Simulation summary

cubic TiIr3(110) on a cubic ZnS(110) substrate was studied in r2SCAN+rVV10 (remark: this method failed a lab check: work of separation), where its work of separation W_sep equals 2.45 J/m². Within r2SCAN+rVV10, Fm-3m TiN(100) on R32 Ni3S2(10-11) is found to have a work of separation W_sep of 1.27 J/m², a minimum interfacial distance of 1.88 Å and a work function of TiN minus that of Ni3S2 of -1.88 eV. Within r2SCAN+rVV10, orthorhombic MgGeN2(010) on a monoclinic La2Si2O7(011) substrate is found to have a work of separation W_sep of 1.25 J/m², a minimum interfacial distance of 1.98 Å and a potential step due to the interface dipole of 2.70 eV. cubic TmMg(111) on a rhombohedral InF3(0001) substrate was studied in r2SCAN+rVV10 (remark: this method failed a lab check: work of separation), where its work of separation W_sep equals 3.87 J/m². P63/mmc Hf(10-10) on F-43m BAs(110) was studied in r2SCAN+rVV10 (remark: this method failed a lab check: work of separation), where its work of separation W_sep equals 2.91 J/m². cubic ZrO2(111) on a monoclinic Te2O5(10-1) substrate was studied in r2SCAN+rVV10, where its work of separation W_sep equals 1.27 J/m², its minimum interfacial distance equals 1.90 Å and its potential step due to the interface dipole equals -0.558 eV. Within r2SCAN+rVV10, bcc Cr(100) on a rhombohedral GeTe(11-20) substrate (remark: this method failed a lab check: work of separation) is found to have a work of separation W_sep of 2.29 J/m². Within r2SCAN+rVV10, V(110) on Ti2N(101) (anti-rutile structure) is found to have a work of separation W_sep of 3.99 J/m², a work of adhesion (capped at twice the metal surface energy) of 3.99 J/m², a Young–Dupré contact angle of 68.7 deg and an interfacial separation of 1.70 Å.